Hf0.5Zr0.5O2:(Al,P) in the polar Pca2₁ phase, on 6.25% and 6.25% of cation sites respectively, unstressed, one Hf14Zr14Al2P2O64 SQS, uniform polarization inversion, polar → tetragonal → reversed polar / r2SCAN+rVV10 (remark: not checked against measurements; the tetragonal structure is distorted; the reversed state isn't stable) / barrier to reach the tetragonal phase: 14.6 meV per formula unit